Simulation summary

ordered Sn<sub>0.25</sub>Ge<sub>0.125</sub>Si<sub>0.625</sub> (Cmm2) / GFN1-xTB (tight binding) / frequency of the lowest Γ-point optical mode (negative values denote imaginary frequencies): 50.99 cm⁻¹
Pd2RuCoGe2 (P-6m2) / SevenNet-l3i5 (machine-learned potential) / frequency of the lowest Γ-point optical mode (negative values denote imaginary frequencies): 77.58 cm⁻¹
B2 YZn (Pm-3m), (111)-plane biaxial strain: +2%, cell clamped out of plane / r2SCAN / frequency of the lowest Γ-point optical mode (negative values denote imaginary frequencies): 132.7 cm⁻¹
ordered Mg<sub>0.5</sub>Cd<sub>0.5</sub>Te (P4/mmm), -0.5% strain applied along the [001] axis / r2SCAN / frequency of the lowest Γ-point optical mode (negative values denote imaginary frequencies): 33.20 cm⁻¹
WC-type niobium mononitride (P-6m2) / PBEsol / frequency of the lowest Γ-point optical mode (negative values denote imaginary frequencies): 525.1 cm⁻¹
D022 vanadium trialuminide / PBEsol / frequency of the lowest Γ-point optical mode (negative values denote imaginary frequencies): 220.7 cm⁻¹
AgO (silver monoxide) (P4<sub>2</sub>/mmc), -1.6% (001) biaxial strain / PBE / frequency of the lowest Γ-point optical mode (negative values denote imaginary frequencies): 109.4 cm⁻¹
ordered Sn<sub>0.2</sub>Si<sub>0.8</sub>C (R3m) / LDA / frequency of the lowest Γ-point optical mode (negative values denote imaginary frequencies): 100.6 cm⁻¹
In<sub>2</sub>GaAlSb<sub>4</sub> (I-4) / PET-OMat-S (machine-learned potential) / frequency of the lowest Γ-point optical mode (negative values denote imaginary frequencies): 44.28 cm⁻¹
CdHgZnS<sub>3</sub> (P3m1), -1% (0001) biaxial strain / PBE / frequency of the lowest Γ-point optical mode (negative values denote imaginary frequencies): 28.29 cm⁻¹
hexagonal close-packed aluminum / vdW-DF / frequency of the lowest Γ-point optical mode (negative values denote imaginary frequencies): 117.9 cm⁻¹
ZrGeSi<sub>2</sub>O<sub>8</sub> (P2/m) / MACE-MPA-0+D3(BJ) (machine-learned potential) / frequency of the lowest Γ-point optical mode (negative values denote imaginary frequencies): 150.5 cm⁻¹